Calculated properties

* cubic boron arsenide (F-43m), Nb replacing B: HSE (remark: less sure for a partly filled d or f shell) ε(1+/0) − Ev 0.69 eV, donor ionization energy (1+/0) 1.13 eV, acceptor ionization energy (0/1-) 1.19 eV, Ec − ε(0/1-) 0.64 eV
* monoclinic HfO2(001) on amorphous SiO2, Hf atom (bonded to 6 O at 1.97 to 2.19 Å; 2.7 Å from the defect's centre; 1.7 Å into the monoclinic HfO2 from the interface) at interstitial H (charge +1; 0.2 Å into the monoclinic HfO2 from the interface) in a stack: HSE06 ΔSCF (remark: atoms' shifts narrowly missed their lab check; one small model of the interface; the frozen core made Hf's shifts 21% too large in test molecules) Hf 4f XPS chemical shift from the mean line inside the monoclinic HfO2 layer of the defect-free stack 0.47 eV
* Bi at the Σ9 (221)[1-10] symmetric tilt grain boundary in bcc Mo, one solute atom per 0.89 nm²: RPBE (remark: only its sign in r2SCAN was checked against measurements) Rice-Wang ΔW_sep per solute, no solute migration to a better surface site after cleavage (< 0 embrittling) -1.85 eV
* a shorted capacitor of polar (Pca21) HfO2 (001) between W(110) electrodes, 8 cation planes thick, bcc W strained to fit the film, abrupt single-domain model, polarization counted from cubic fluorite, with 1/2 N added for each outermost cation at its top interface, polarized toward the top interface, planes counted from the interface that the polarization points away from: r2SCAN+rVV10 (remark: not checked against measurements) LDOS at EF (cation plane 1) 0.10 per eV per cation, LDOS at EF (cation plane 2) 0.0063 per eV per cation, LDOS at EF (cation plane 3) 0.00031 per eV per cation, LDOS at EF (cation plane 4) 2.1e-05 per eV per cation, LDOS at EF (cation plane 5) 2.9e-05 per eV per cation, LDOS at EF (cation plane 6) 0.00033 per eV per cation
* ferroelectric orthorhombic hafnia, defect pair of Mg replacing Hf and Si replacing Hf, charge -3, C1 symmetry, local vibrational mode: the highest of 2, mainly a stretch of O-Si: HSE06 at r2SCAN's lattice (remark: its lab check passed, but had no case like this) harmonic frequency 848 cm-1
* Si (Fd-3m), Mn on Si's site at the Lomer edge dislocation, Burgers vector 1/2⟨110⟩, line along ⟨110⟩, glide plane (001), core structure: 5/7 ring, one defect per 15.4 Å of line: HSE06 on r2SCAN geometries (remark: the same calculation in r2SCAN missed its lab check; may be much too strong, as the cell's other dislocations add to the shear; the crystal between the cell's cores is strongly sheared) dislocation binding energy with the Fermi level at the middle of the band gap, positive if attractive, defect charge 0 in the bulk and -1 at the dislocation core 1.62 eV, binding energy to the dislocation in charge state 0 (positive = attractive) 1.18 eV, binding energy to the dislocation in charge state -1 (positive = attractive) 1.66 eV
* TS of the protolysis MoOF4(g) + H2O2(g) → MoO(OOH)F3(g) + HF(g), singlet path: ωB97X-D3(BJ) forming H–F bond length 1.18 Å, BO_Mayer(H–F) of the forming bond 0.45
* Ag at the coherent interface of Ir(111) with Ru(0001), one solute atom per 0.77 nm², matched at 1:1 surface cells, rotated by 0°, Ru strained by 0.5% and 0.5%: r²SCAN (remark: not checked against measurements; an idealized interface, with no sites tried inside the Ru; the conductor would break within itself first) E_seg^FS (solute on the Ru fracture surface vs. substitutional in bulk Ir, negative if bound) -1.42 eV
* monoclinic zirconium dioxide, defect pair of Ti replacing Zr and the O vacancy, in its lowest form at each charge: HSE (remark: the supercell may bias an open shell's anisotropy; not checked against measurements) Fermi level above EV at which the stable charge state changes between +2 and +1, for a hydrostatic volume change of -1.5% 3.235 eV, Fermi level above EV at which the stable charge state changes between +2 and +1, for a hydrostatic volume change of +1.5% 3.201 eV, Fermi level above EV at which the stable charge state changes between +2 and +1, with -2% biaxial strain in the (001) plane 3.361 eV, Fermi level above EV at which the stable charge state changes between +2 and +1, with +2% biaxial strain in the (001) plane 3.164 eV, thermodynamic transition level ε(+2/+1) relative to the valence band maximum, uniaxial stress along [100] giving -1% strain 3.237 eV, thermodynamic transition level ε(+2/+1) relative to the valence band maximum, uniaxial stress along [100] giving +1% strain 3.181 eV
* niobium disilicide (NbSi2) (P6222), defect pair of a C interstitial defect and the Nb vacancy, in a hole beside the vacant site: r2SCAN + defect scattering theory (remark: not checked against measurements) isotropic average of the dilute-limit defect resistivity per at.% 84.9 μΩ cm per at.%, dilute-limit defect resistivity per at.% for current along a 101 μΩ cm per at.%, Δρ0,c per at.% in the dilute limit 52.2 μΩ cm per at.%
* GaN (P63mc) with Sb on 6.25% of the N sites (2.7×10²¹ cm⁻³), periodic array of neutral dopants, at the undoped r2SCAN lattice, no spin-orbit coupling: TASK on r2SCAN geometries (remark: not checked against measurements) shift of the conduction band minimum on doping, referenced to the host atomic cores -0.145 eV, conduction-band-edge spectral weight after doping 76 %, antimony character of the conduction band edge 0.7 %
* amorphous In-Ga-Zn oxide (In:Ga:Zn = 2:1:1), Zn atom (bonded to 4 O; 3.98 Å from the defect) at an O vacancy with one H 2.9 Å away (charge -1; as H on metal; the missing O was bonded to 2 In, 1 Ga and 1 Zn; the metals nearest to the vacant site are Ga at 1.6 Å, In at 1.9 Å, Zn at 2.3 Å, In at 2.3 Å and Zn at 3.0 Å): r²SCAN (remark: such values missed their lab check; a learned potential made the glass; it may ionize in a larger cell; metals trap two of the electrons, and in HSE06 such forms are almost never as stable as charge +1; the sign means little, as η is near 1) QCC C_Q for Zn-67 -12.5 MHz, electric-field-gradient (EFG) asymmetry η 0.95
* aluminum nitride (AlN), defect pair of Zr replacing Al and Zr replacing Al, charge +1, spin 1/2, about Cs symmetry, nucleus: N with 2 Al at 1.85 to 1.87 Å and 2 Zr at 2.06 to 2.07 Å, 2.06 Å from the atom with the most spin: r2SCAN on HSE06 geometries (remark: in a test radical the isotropic part was over 25% off the all-electron value) isotropic ¹⁴N hfcc 1.20 MHz, axial part b of the ¹⁴N hyperfine interaction (A∥ = a_iso + 2b) 2.54 MHz
* pristine gold (111) substrate, Al atom (in C2H6Al; bonded to 2 C, and to 2 Au of the surface) of the adsorbed product of the step AlMe3 → AlMe2* + Me*, coverage 0.86 per nm²: r2SCAN ΔSCF on r2SCAN+rVV10 geometries (remark: not checked against measurements; the real surface's full reconstruction is left out; the product may have lower forms) core-level Al 2p3/2 binding-energy shift (relative to Al bonded to 3 C in gaseous AlMe3, after adding the adsorbate-free surface's work function) -1.74 eV, initial-state part of the Al 2p3/2 shift (relative to Al bonded to 3 C in gaseous AlMe3, after adding the adsorbate-free surface's work function) 1.31 eV, final-state (screening) part of the Al 2p3/2 shift (relative to Al bonded to 3 C in gaseous AlMe3, after adding the adsorbate-free surface's work function) -3.05 eV
* beta-silicon nitride, defect pair of Ge replacing Si and Hf replacing Si, charge -1, spin 1/2, about C1 symmetry, nucleus: Si with 4 N at 1.68 to 1.78 Å, 2.89 Å from the atom with the most spin, the lower in isotropic coupling's size of 2 such: HSE (remark: this charge is never the stable one; the isotropic part lacks core polarization) ²⁹Si a_iso 1.47 MHz, A_dip(²⁹Si) (A∥ = A_iso + 2A_dip) -6.47 MHz
* P diffusion in Ir (bulk): GGA-PBEsol (remark: the same calculation in r2SCAN missed its lab check) P–V pair migration energy (Ir sites) 1.59 eV
* amorphous InGaZnO4 with 6.9 OH per nm², band of the O-H stretch of hydrogen-bonded OH bonded to Si (one mode per cell) at the reacting site after the step O-SiH2(NEt2)* + H2O → O-SiH2(OH)* + HNEt2 (earlier: SiH2(NEt2)2 binds at O-H and loses NEt2 as HNEt2), 1.2 nm² cell: rev-vdW-DF2 (remark: one small patch, and a learned potential made the glass; the product may have lower forms) average interatomic distance in the bonds that stretch 1.010 Å
* reaction ZrCl4* + AlI2* → AlClI2* + ZrCl3* on Al-terminated D023-ZrAl3(110): rev-vdW-DF2 (remark: this method missed its lab check; close to its periodic image, so may depend on the cell's size) E_act vs. separately adsorbed reactants 1.13 eV
* gaseous YEt2(OH), name: diethyl(hydroxo)yttrium: binary-encounter-Bethe (BEB) theory on Hartree-Fock orbitals with an ωB97M-V threshold (remark: not checked against measurements) total cross section for ionization by electron impact at 50 eV 16.9 Å², total cross section for ionization by electron impact at 70 eV 17.9 Å², total cross section for ionization by electron impact at 100 eV 17.4 Å², total cross section for ionization by electron impact at 200 eV 13.8 Å², total cross section for ionization by electron impact at 500 eV 8.08 Å², total cross section for ionization by electron impact at 1000 eV 4.90 Å²
* water-induced Zr–O bond scission in aqueous Zr(OH)3-OZr(OH)3 (a molecular model of ZrO2), 1 further explicit water, in pure water, hydrolysis: PBE0-D3(BJ)/SMD//B3LYP-D4 (remark: this method missed its lab check; the change with temperature is unreliable; the metal has fewer neighbors than in many solids, so may react far more easily than its film; the metal may hold too few waters; ωB97M-V's barriers on metals are below measured ones; forms with a further bridge, which can be much lower, were left out) log10(k_Eyring/s⁻¹) per bond at 80 °C in pure water 6.0, log10(k_Eyring/s⁻¹) per bond at 160 °C in pure water 7.2
* elementary step SiH3N(CH3)2* → N(CH3)2* + SiH3* on the Si-terminated tetragonal WSi2(112) slab bearing 4.8 CH3 species per nm², 1.24 nm² cell: harmonic transition-state theory on r2SCAN+rVV10//rev-vdW-DF2 (remark: the same calculation in rev-vdW-DF2 missed its lab check on clean surfaces' barriers; the layer rearranges into a higher form than its reference, and a lower one may exist; may be too fast, as any rise to the separated fragments isn't counted) 200 °C forward rate constant, log10(k/s⁻¹) -1.4, 300 °C forward rate constant, log10(k/s⁻¹) 0.6, 400 °C forward rate constant, log10(k/s⁻¹) 2.0, log10(sr) at 300 °C, with sr the reactive sticking coefficient without blocking by the layer -13.3
* HZO (HfZrO4) (Pc), defect pair of Sc replacing Hf and W replacing Hf, polar orthorhombic phase, Hf and Zr in alternate (001) planes, charge 0, spin 1/2, about C1 symmetry, nucleus: Zr with 7 O at 2.03 to 2.25 Å, 3.47 Å from the atom with the most spin: PBEsol on HSE06 geometries (remark: hardly checked against measurements for such a metal; the isotropic part lacks core polarization) axial hyperfine parameter b of ⁹¹Zr (defined by A∥ = a + 2b) -0.35 MHz
* the reaction SiH2I2* → SiH2I* + I* on Si-terminated CoSi2(111) precovered with 5.4 Co per nm², 1.12 nm² cell: rev-vdW-DF2 (remark: the saddle has no imaginary mode on a rigid slab; the barrier may be too low, as DFT didn't follow the whole path; an earlier saddle may be higher) silicon-iodine distance in the activated complex (bond being broken) 3.35 Å, net atomic Bader charges summed over the adsorbate in the transition state -0.23 e, ZPE difference between transition state and initial state 0.02 eV
* Hf0.5Zr0.5O2 (Pca2₁), (011) film at +1% biaxial strain, one quasi-random Hf16Zr16O64 cell, uniform polarization reversal with oxygen crossing the cation planes, through Pbcm: GGA-PBEsol (remark: not checked against measurements) ferroelectric switching barrier 153.1 meV per formula unit, spontaneous polarization Ps (half the switched charge along c) 68.2 μC cm⁻²